{"formula": "Ta(NtBu)(NEt2)3 adsorbed on bare Pd(111)", "case": "associative (non-dissociative) adsorption at 0.61 nm⁻²", "xc": "r2SCAN+rVV10", "shortest Ta_ads–Pd_surf bond distance [Å]": 2.76, "shortest N_ads–Pd_surf bond distance [Å]": 2.11, "largest change in Ta-N bond length on adsorption [Å]": 0.335, "largest change in C-N bond length on adsorption [Å]": 0.029, "largest change in C-H bond length on adsorption [Å]": 0.021}